* tantalum vanadium oxide (TaVO5) (space group Pnma), (001)-plane biaxial strain: -3.6%: BLYP theoretical direct band gap 2.139 eV
* rutile HfO2: revPBE (remark: doubtful: it includes the strain energy of another functional's geometry) energy difference ΔE with respect to the P21/c phase 7.49 meV atom⁻¹